Computed values

| compound | space group | system | method | remark | result |
|---|---|---|---|---|---|
| ordered Hf0.5Zr0.5Se5 | - | isolated sheet, strained -0.5% along both in-plane axes | DFT-PBEsol | - | strain energy per atom 0.552 meV atom⁻¹; mean in-plane stress (σxx + σyy)/2 (negative in compression) -0.447 N/m |
| AlB2 | P6/mmm, no. 191 | - | WC | - | volume per atom 8.6 Å³ per atom |
| ordered GaP0.5As0.5 | Cm, no. 8 | (100) biaxial strain, ε = -2% | DFT-r2SCAN | - | reciprocal of the direction-averaged inverse hole effective mass 0.203 mₑ; strain energy per atom 10.21 meV atom⁻¹; avg. in-plane stress (+ = tension) -3.748 GPa |
| TaC | P63/mmc | - | DFT-PBE | - | density of states N(E) averaged over approximately EF ± 0.2 eV 0.413 states/eV per atom; Fermi velocity averaged over the Fermi surface 6.363 10⁵ m/s |
| TaNb2CN2 | Imm2, no. 44 | (010) biaxial strain, ε = +2% | DFT-r2SCAN | - | theoretical VBM–CBM gap 0.00 eV |
| Ga4Al2PAs5 | Cm, no. 8 | (100) biaxial strain, ε = -1.5% | DFT-r2SCAN | - | reciprocal of the direction-averaged inverse hole effective mass 0.197 mₑ |
| Hg2Zn3SeTe4 | Imm2, no. 44 | - | DFT (LDA) | - | first-shell Zn bond distance (max.) 2.612 Å |
| KCuWCl6 | F-43m | - | SevenNet-0 (machine-learned potential) | without LO-TO splitting | highest Γ-point phonon frequency 346 cm^-1 |
| CsTlClF2 | Imm2, no. 44 | - | HSE06@PBE | - | theoretical VBM–CBM gap 3.44 eV |
| SrPbAsBr | Pmm2, no. 25 | - | PET-MAD-S 1.6+D3(BJ) (machine-learned potential) | - | volume per atom 42.8 Å³ per atom |
| AgAlSSe | Cc, no. 9 | - | PW91 | - | average electron effective mass 0.17 mₑ |
| MnNiSeTe | P3m1, no. 156 | - | DFT-PBE | - | volume per atom 18.8 Å³ per atom |